* Al(C<sub>2</sub>H<sub>5</sub>)F on the Al/Co-terminated (110) surface of CoAl: rev-vdW-DF2 q<sub>ads</sub> (Bader) 0.24 e, adsorbate-induced work function change, one adsorbate per 0.91 nm² -0.11 eV, highest-frequency harmonic mode of the adsorbate 2973 cm-1
* the gas-phase dissociative ionization e⁻ + aniline → Ph⁺ + NH2 + 2 e⁻: B2GP-PLYP-D3(BJ)//ωB97X-D3(BJ) (remark: this method's mean absolute error is over its lab check's limit) E<sub>th</sub> (thermochemical, 0 K) 12.57 eV
* amorphous In-Ga-Zn oxide (In:Ga:Zn = 1:1:2), O atom (of those within 4 Å) whose 1s level changes most at an O vacancy holding one H (charge -1; with two electrons trapped on metals): r2SCAN ΔSCF (remark: not checked against measurements; a learned potential made the glass; without the cell's charged background, about 0.2 eV higher per unit of positive charge; most sites may ionize in a larger cell; most sites include a lasting rearrangement of the glass; most sites are probably less stable than at charge +1) ΔE<sub>B</sub>(O 1s) relative to the O average in the defect-free film (mean of 13 sites) -0.23 eV, O 1s core-level shift (CLS) from the mean O 1s BE of the defect-free film, minimum across 13 sites -1.36 eV, shift in O 1s core-electron binding energy (ΔCEBE) from the O average of the film without defects, maximum of 13 sites 0.68 eV
* bare Rh(111), Cl atom (bonded to 3 Rh of the surface; one of 3 alike) of reacted PCl3 (split into P (on Rh) and 3 × Cl (on Rh)), coverage 1.01 per nm²: r2SCAN ΔSCF on r2SCAN+rVV10 geometries (remark: its lab check passed, but had no case like this; other products may be lower) Cl 2p3/2 binding energy (referenced to the Fermi level, calibrated to one measured line) 198.49 eV
* monoclinic (P21/c) ZrO2 with Mo on 12.5% of the cation sites and compensating vacancies on 6.25% of the cation sites, stress-free, one quasi-random Zr26Mo4O64 cell: GGA-PBEsol (remark: not checked against measurements) E − E_Pca2_1 -49.2 meV per formula unit
* Si adatom on Ni/Si-terminated fluorite NiSi2(331), ideal bulk truncation, energetically most favorable termination: GGA-PBEsol (remark: the same calculation in r2SCAN missed its lab check on pure metals' adatoms; this ideal face wouldn't be stable in equilibrium) migration barrier along [-110] 0.66 eV, E<sub>m</sub> (⊥ [-110]) 0.72 eV
* SiH<sub>2</sub>(ads) → SiH(ads) + H(ads) on Si-terminated CoSi<sub>2</sub>(111): optB88-vdW//rev-vdW-DF2 (remark: not checked against measurements) reaction energy at infinite separation of the adsorbed species -0.09 eV
* W on Zr's site in a stack of orthorhombic Hf0.5Zr0.5O2 between W(001) electrodes with 6.0 more O per nm², interface 1, 2.6 Å from the electrode's outermost plane, site with 7 O neighbours, 7.5×10¹³ per cm²: r2SCAN meta-GGA (remark: one site in one model; not checked against measurements) formation energy at the electrode's Fermi level (against bcc W and hcp Zr) 5.55 eV